HSE run on α-quartz SiO2 in P3221, Nb on Si's site (remark: the carriers may be the host's own; a further charge may be stable; this method missed its lab check) finished: lowest stable defect charge state = -2 e
HSE run on alpha-Si₃N₄, interstitial Zn (remark: a lower state may be missing; the guest may have taken a host atom's site; a further charge may be stable; the carriers may be the host's own; a charge may not be stable; this method missed its lab check) finished: lowest stable defect charge state = -4 e